gas-phase reaction CuCl2 → CuCl + Cl | a collision-limit estimate on ωB97M(2)//PBE0-D3(BJ) (remark: not checked against measurements) | log10 of the upper-bound first-order rate constant (s⁻¹) in the high-pressure limit at 200 °C: -9.8 | log10 of the upper-bound first-order rate constant (s⁻¹) in the high-pressure limit at 300 °C: -5.3 | log10 of the upper-bound first-order rate constant (s⁻¹) in the high-pressure limit at 400 °C: -2.1
gas-phase reaction RhCp(C4H6) → Rh(C4H6) + Cp, C4H6: butadiene | a collision-limit estimate on ωB97M(2)//PBE0-D3(BJ) (remark: not checked against measurements; far from the other functionals) | log10 of the upper-bound first-order rate constant (s⁻¹) in the high-pressure limit at 200 °C: -31.4 | log10 of the upper-bound first-order rate constant (s⁻¹) in the high-pressure limit at 300 °C: -22.3 | log10 of the upper-bound first-order rate constant (s⁻¹) in the high-pressure limit at 400 °C: -15.8